Computed values

1. Zr3Pd2NiAl3 (P-62m), +1% uniaxial strain along [11-20]: GGA-PBEsol atomic volume 17 Å^3/atom
2. CoNiV$_{4}$Se$_{8}$ (No. 2): PET-OMAD-S (machine-learned potential) atomic volume 16 Å^3/atom